According to DFT (LDA), CaCu5-type LaCo5 has a total magnetic moment per atom of 1.08 μ_B/atom. Experimentally, LaCo5 (P6/mmm) has a saturation moment per atom of 1.18 μB (CaCu5 type).
At the rSCAN level, orthorhombic Cr2ZrTiN4 (Pmm2) (+1.5% uniaxial strain parallel to [010]) (remark: doubtful) shows a total magnetic moment per atom of 0.55 μ_B/atom.
At the DFT-PBE level, rhombohedral YBiCr2O6 (R3) shows a total magnetic moment per atom of 0.60 μ_B/atom.
According to PW91, TmHg (Pm-3m) has a total magnetic moment per atom of 0.64 μ_B/atom.
At the DFT-PBE level, rhombohedral LaBiFe2O6 (R3) (-4.5% (11-20) biaxial strain) shows a total magnetic moment per atom of 0.00 μ_B/atom.
According to DFT-PBEsol, trigonal TaNbMo2Co8 (P3m1) (remark: doubtful) has a total magnetic moment per atom of 0.10 μ_B/atom.
At the DFT-r2SCAN level, monoclinic CsFe4O5F (C2/m) shows a total magnetic moment per atom of 0.00 μ_B/atom.
According to DFT-HSE06, tetragonal ZnCuO2 (P4/mmm) (using the ZnCdO2 cell parameters) has a total magnetic moment per atom of 0.25 μ_B/atom.
According to DFT-PBEsol, a 2D slab of Ni2PClBr2 (-1.5% in-plane uniaxial strain perpendicular to the shortest lattice vector) has a total magnetic moment per atom of 0.20 μ_B/atom.
According to AM05, HfMn (Pm-3m) has a total magnetic moment per atom of 0.35 μ_B/atom.
According to PBE+D3(BJ), VSSe (P3m1) (+1.6% biaxial strain in the (0001) plane, other dimensions held) has a total magnetic moment per atom of 0.19 μ_B/atom.
According to DFT-PBEsol, Cu4Mn4PAs3 (Amm2) (remark: not the ground state; doubtful) has a total magnetic moment per atom of 0.92 μ_B/atom.
At the PBE+U level, orthorhombic LuCoSi2O7 (Cmme) shows a total magnetic moment per atom of 0.00 μ_B/atom.
At the DFT-PBE level, Ti2NbCo2Al3 (Pmm2) (-3.6% uniaxial strain along [100]) shows a total magnetic moment per atom of 0.11 μ_B/atom.
At the DFT-r2SCAN level, LiSbCrO4 (P4322) shows a total magnetic moment per atom of 0.00 μ_B/atom.
At the PBE+U level, trigonal Co4Ta2O9 (P-3c1) shows a total magnetic moment per atom of 0.80 μ_B/atom.
According to DFT-r2SCAN, orthorhombic CdCoTa2O7 (Ima2) has a total magnetic moment per atom of 0.00 μ_B/atom.
According to PBE+U, skutterudite EuRu4Sb12 has a total magnetic moment per atom of 0.40 μ_B/atom. In the lab, it shows a saturation moment per atom of 0.429 μB (filled skutterudite, single crystal, printed per Eu).
According to DFT-PBE, ZrVN2 (Pmmm) (+3.38% shear strain between [001] and [010]) has a total magnetic moment per atom of 0.00 μ_B/atom.
According to DFT-PBEsol, tetragonal WCo2 (I4/mmm) has a total magnetic moment per atom of 0.71 μ_B/atom.
According to DFT-PBE, orthorhombic GdLaRu4Si4 (Cmmm) (+1% (010) biaxial strain) has a total magnetic moment per atom of 0.71 μ_B/atom.
According to DFT-PBEsol, Co3InN (Pm-3m) (on the lattice of Co3CdN) has a total magnetic moment per atom of 0.52 μ_B/atom.
According to DFT-PBEsol, orthorhombic Fe6CoNi (Amm2) (ε_biax = +1% in the (001) plane, all other strains zero) has a total magnetic moment per atom of 2.18 μ_B/atom.
At the DFT-PBEsol level, Fe6Co5Ni (Cmmm) (+1% biaxial strain in the (001) plane, other dimensions held) shows a total magnetic moment per atom of 2.15 μ_B/atom.